[PBEsol] monoclinic lithium magnesium zirconium selenide Li2MgZrSe4 (P2/m, monoclinic): Li–neighbour distance averaged over the 6 closest atoms = 2.733 Å
[r2SCAN] monoclinic ordered Na0.75Li0.25N3 (C2/m, monoclinic): Li–neighbour distance averaged over the 6 closest atoms = 2.325 Å, Na–neighbour distance averaged over the 6 closest atoms = 2.449 Å